Calculated properties

fluorinated (-111) facet of m-HfO2 (θ_F = 18.3 nm⁻²), surface Hf atom (bonded to 3 O and 4 F, and to O of the adsorbate; 2.1 Å below the adsorbate-free surface's top heavy atom) beside intact adsorbed EtOH, coverage 0.76 per nm²; PBEsol ΔSCF on r2SCAN+rVV10 geometries (remark: its lab check passed, but had no case like this; the surface is metastable, as it has a lower form; its calibration, in a metal, may not carry over; a bond of the surface opens; less sure for a transition metal in a compound); Hf 4f7/2 core ionization energy (relative to the vacuum level of the surface with no adsorbate, calibrated using one experimental peak) 24.24 eV